Calculated properties

[HSE06] F18GeSn2Sr3 (Immm, orthorhombic): calculated energy gap = 7.99 eV
[PET-OMat-S (machine-learned potential)] CaInZn (P31m, trigonal), Ag incorporated on the Zn sublattice (Ag_{Zn}), substituted fraction x = 1/9: substitution energy E_sub = -0.12 eV